Calculated properties

corundum-type Ti2O3 in R-3c, (11-20) surface, 7.6 Å film
functional: PET-MAD-S 1.6 (machine-learned potential)
surface energy per unit area: 1.53 J/m^2

magnesium cobalt oxide (MgCoO3) in R-3, (0001)-oriented surface, 9.0 Å film
functional: DFT-r2SCAN
surface energy per unit area: 0.95 J/m^2

magnesium carbide (MgC2) in P4_2/mnm, (100)-oriented surface, 15.7 Å film
functional: DFT-HSE06
surface energy per unit area: 1.11 J/m^2

ScCuOS(101) surface in P4/nmm, 13.2 Å film
functional: sX-LDA
remark: doubtful: it includes the strain energy of another functional's geometry
surface energy per unit area: 0.62 J/m^2

intermetallic MgLa2Y(100) surface in I-4m2, 9.9 Å film
functional: DFT-r2SCAN
surface energy per unit area: 0.81 J/m^2

alpha-Sr2CrO4(001) surface, 6.3 Å film
functional: DFT-r2SCAN
surface energy per unit area: 0.70 J/m^2

intermetallic Co2PdNi(11-20) surface in P-6m2, 6.4 Å film
functional: EAM (force field)
surface energy per unit area: 1.94 J/m^2

intermetallic ScAu8Ga2(001) surface in P-1, 14.8 Å film
functional: MACE-MPA-0 (machine-learned potential)
surface energy per unit area: 0.58 J/m^2

vanadium silicide (V3Si2) in P4/mbm, (100)-oriented surface, 6.3 Å film
functional: MS1
remark: doubtful: it includes the strain energy of another functional's geometry
surface energy per unit area: 2.80 J/m^2

La2AuP2O(110) surface in C2/m, 8.0 Å film
functional: DFT-r2SCAN
surface energy per unit area: 1.15 J/m^2

intermetallic Au2AgAl(110) surface in P4/mmm, 6.6 Å film
functional: AM05
remark: doubtful: it includes the strain energy of another functional's geometry
surface energy per unit area: 1.20 J/m^2

CaMgPt2Al2 in P-3m1, (10-10) surface, 15.2 Å film
functional: MACE-MPA-0 (machine-learned potential)
surface energy per unit area: 1.44 J/m^2

Al2NP(11-20) surface in R3m, 5.2 Å film
functional: DFT-r2SCAN
surface energy per unit area: 0.89 J/m^2

ordered In0.8Ga0.2Te0.6Se0.4(11-20) surface in R-3m, 4.2 Å film
functional: WC
remark: doubtful: it includes the strain energy of another functional's geometry
surface energy per unit area: 0.28 J/m^2

inverse Heusler Fe2CoAl(110) surface, 6.0 Å film
functional: optB88-vdW
remark: doubtful: it includes the strain energy of another functional's geometry
surface energy per unit area: 2.48 J/m^2

BaScAuS3 in P21/m, (010) surface, 5.9 Å film
functional: DFT-r2SCAN
surface energy per unit area: 0.67 J/m^2